Simulation summary

[r2SCAN shifted to the HSE06 gap] kosnarite (potassium zirconium phosphate): refractive index at 589 nm (across c) = 1.66, refractive index at 589 nm (along c) = 1.68; vs expt.: refractive index 1.656 (kosnarite, single crystal, at 589 nm, in the basal plane), refractive index 1.682 (kosnarite, single crystal, at 589 nm, along c)